DFT results

1. As1 Bi1 Ga2 Sn4 (space group Aem2): r²SCAN formation energy from the elements 0.01 eV per atom